When Ba3AsN in P63/mmc is calculated with HSE06 + SOC, the S (undoped, 900 K) is -53 μV/K.